Task: estimate the r2SCAN meta-GGA result for Eu2BrClF2 (space group P4mm).
Answer: mass density 6.16 g/cm³, energy relative to competing phases 6 meV/atom and E_coh per atom 4.84 eV/atom

Task: estimate the DD-r²SCANH result for low quartz (silicon dioxide).
Answer: theoretical electronic band gap 10.52 eV
In the lab, SiO2 (P3221) shows a band gap of 9.0 eV (quartz, approximate).

Task: estimate the evGW0 from PBE result for Rb2LiGaF6 (space group Fm-3m).
Answer: lowest direct quasiparticle bandgap at the evGW₀ level 11.67 eV

Task: estimate the r2SCAN meta-GGA result for Tl2CO3 (thallium(I) carbonate) (space group Cmc21).
Answer: mass density 7.18 g/cm³, energy relative to competing phases 48 meV/atom and E_coh per atom 4.56 eV/atom
Measurements on Tl2CO3 (monoclinic, C2/m) find a density of 7.11 g/cm³ (298 K).